Calculated properties

* cubic CoSi$_{2}$ in Fm$\bar{3}$m, (111) cleavage with Ni replacing Co atoms at the fracture plane, fluorite-type structure, 2.05 Ni per nm² (1 per 4 primitive surface cells), charge-neutral cell, cleaved between atomic planes 1.53 Å apart, Si-terminated on both sides, Ni on the relaxed surface after cleavage: DFT-r2SCAN Bader charge on Ni -1.00 e, d$_{min}$(Ni-Si) 2.303 angstrom, z(Ni) − z(topmost host atom) -0.66 angstrom
* pristine NiAl(110), surface Ni atom (bonded to 6 Al and 4 Ni, and to Nb of the adsorbate; 0.2 Å below the adsorbate-free surface's top heavy atom) beside intact adsorbed NbCl5, areal coverage of 1.08 per square nanometer: r²SCAN on r²SCAN+rVV10 geometries ground-state Bader charge of Ni -2.14 e, atoms-in-molecules (AIM) charge on Ni with the core vacancy present and its charge counted -1.44 e